First-principles data

compound & system & theory & interstitial formation energy at mid-gap (elemental reference) [eV] \\
\hline
B-Nb₂O₅ & Li interstitial defect (Liᵢ) & the study of a defect (r²SCAN, against HSE06's band edges, with one trapped carrier's self-interaction removed) & -3.64 \\